Computed values

| Crystal | Symmetry | System | Functional | Remark | Result | measured |
|---|---|---|---|---|---|---|
| Pt$_{6}$MgAl | #225 | - | EAM (force field) | - | elastic Debye temperature 255.9 K | - |
| V3InO6 | R3 | - | HSE | - | net magnetic moment 0.60 μB per atom | - |
| KInCl$_{3}$ | #146 | +0.5% biaxial strain parallel to (0001) | evGW0@r2SCAN | - | computed band gap 4.57 eV | - |
| Hg$_{2}$Be$_{4}$S$_{3}$Se$_{3}$ | #156 | - | GGA-PBEsol | doubtful | mean electronic relative permittivity 7.272; long-wavelength refractive index (mean over directions) 2.697 | - |
| SnSi$_{2}$CGe$_{2}$ | #156 | - | GGA-PBEsol | doubtful: it relaxed to a cell whose proportions differ from the given one's by over 8% | volume 19.4 Å³ per atom | - |
| Pt$_{5}$Cu | #189 | - | r²SCAN | - | resistivity times mean free path, ρλ (along c) 6.505 10⁻¹⁶ Ω m² | - |
| CoMo$_{3}$ | #71 | under uniaxial strain of +1% in the [001] direction, other dimensions fixed | EAM (force field) | - | lowest optical phonon at the zone centre (negative if imaginary) 135.5 cm⁻¹ | - |
| L12 trinickel aluminide | - | - | HSE | - | net magnetic moment 0.30 μB per atom | saturation moment per atom 0.0563 μB (magnetization measurement) |